Computed values

Calculations on Tl2TeO3 (P3) with HSE06 yield a magnetic moment of 0.00 Bohr magnetons per atom.
With r2SCAN, we obtain for Li8As2Te (Immm) a density of 3.04 g/cm³, an energy above the convex hull of competing phases of 32 meV per atom and an atomization energy per atom of 2.77 eV/atom.
With r²SCAN, for the best-conducting or the mean polarisation, we obtain for cubic Li₇Cu₄Si₄ (lithium copper silicide) (P4̄3m) an Epl of the lowest plasmon mode (best-conducting or average polarization) of 2.69 eV.
Calculations on Rb2Au3 (Immm) with r2SCAN yield a solar absorptance of a flat surface of 57 %, a LSPR quality factor −ε′/ε″ (λ = 555 nm) of 0.00, a R(555 nm) of 36 %, a light transmittance τv of a layer of thickness 10 nm under daylight illumination of 43 % and a difference in reflectivity between polarization directions at a wavelength of 555 nm of 37 points.